Computed values

crystal, symmetry, theory, remark, result
P4S6, P21/m, r²SCAN+D4, the crystal is unstable, energy given off on taking up O2 6.21 eV per molecule
ZnGeN2, I-42d, r2SCAN, -, energy given off on taking up O2 5.03 eV per molecule; mass that the first step takes up as O2 28.9 %